Simulation summary

compound	space group	system	functional	remark	formation energy E_f [eV]
PdSnS	Pca2₁	S_Pd⁰ defect, 24-atom host supercell, chemical potentials taken from the elemental phases	DFT (r2SCAN)	-	1.19
TiAgAl2	I-4m2	neutral Ti vacancy, 36-atom cell, from the pure elements	DFT (PBEsol)	-	1.50
PdSi2P3	Imm2	neutral P vacancy (next to 1 Pd and 3 Si), 30-atom cell, from the pure elements	N12	doubtful: it includes the strain energy of another functional's geometry	3.36
Li2PtF6	P42/mnm	neutral H interstitial, 36-atom cell, from the pure elements	SevenNet-0 (machine-learned potential)	-	-1.00
Co3Sn2	R-3m	neutral Co-on-Sn antisite (6-fold site), 30-atom cell, Co-rich	SOGGA	doubtful: it includes the strain energy of another functional's geometry	1.96
MgCd₃S₃Te	Cm	Vac_Cd⁰ defect (site 5 of 6), 32-atom host supercell, chemical potentials taken from the elemental phases	r2SCAN+D4	-	3.72
TaNi3	P63/mmc	neutral Ta vacancy, 24-atom cell, Ni-rich	MACE-MPA-0 (machine-learned potential)	-	1.49
Ta₃MoC₂	P3m1	Vac_Ta⁰ defect (site 2 of 3), 24-atom host supercell, chemical potentials taken from the elemental phases	SevenNet-0 (machine-learned potential)	-	3.93
YAgAl	P6̄m2	Y_Ag⁰ defect, 36-atom host supercell, chemical potentials taken from the elemental phases	hybrid DFT (HSE06)	doubtful: it includes the strain energy of another functional's geometry	1.78
Sn₃Si₁₃	R3m	Vac_Si⁰ defect (site 1 of 13), 48-atom simulation cell, Si-rich chemical potentials	DFT (r2SCAN)	-	1.45
Ca2AgTeO6	P1	neutral O vacancy (site 2 of 6), 30-atom cell, from the pure elements	DFT (PBEsol)	-	0.52
Sc₆SbAs₃S₂	P1̄	Nᵢ⁰ defect, 36-atom host supercell, chemical potentials taken from the elemental phases	rev-vdW-DF2	doubtful: it includes the strain energy of another functional's geometry	0.41